Formula, Space group, Functional, B0 [GPa]
monoclinic Cs₃Bi₃Se₅S, "Cm, #8", DFT (PBEsol), 35
monoclinic ordered LiGaSe₁.₅Te₀.₅, "C2, #5", PET-MAD-S 1.6 (machine-learned potential), 35
trigonal FrK₂F₃, "P3̄m1, #164", PET-MAD-S 1.6 (machine-learned potential), 30
SrRuCoAs2, I-4m2, MACE-MPA-0 (machine-learned potential), 78